Computed values

AgF$_{2}$ (space group Immm, No. 71), +3% biaxial strain in the (010) plane | r2SCAN+D3(BJ) | density of states within about 0.2 eV of the Fermi level: 0.530 states/eV per atom | mean Fermi velocity: 2.259 10⁵ m/s | energy relative to the unstrained cell: 9.524 meV/atom | mean in-plane stress, positive in tension: 3.713 GPa
MnPSe4 (space group C2/m) | BEEF-vdW | density of states within about 0.2 eV of the Fermi level: 0.232 states/eV per atom | spin polarisation near the Fermi level: -13.78 % | largest spin moment on one atom: 2.620 μB
Pt$_{4}$AuZn$_{3}$ (space group I4/mmm, No. 139) | rev-vdW-DF2 | density of states within about 0.2 eV of the Fermi level: 0.306 states/eV per atom
Nb8Re (space group I4/mmm) | r2SCAN | density of states within about 0.2 eV of the Fermi level: 1.088 states/eV per atom | shear modulus (Hill average): 27.58 GPa | Young's modulus (Hill average): 78.99 GPa | elastic constant C11: 277.5 GPa | elastic constant C12: 134.5 GPa | elastic constant C13: 159.6 GPa